First-principles data

* ZnO (space group P42/mnm), +2.4% uniaxial strain along [001]: HSE06 calculated E_g^dir 2.405 eV; vs experiment: unstrained ZnO (wurtzite, P63mc): band gap 3.44 eV (direct, low temperature)
* Si2CN4 (space group Aea2), -1% biaxial strain in the (001) plane: PBEsol mean atomic volume 13.1 Å3/atom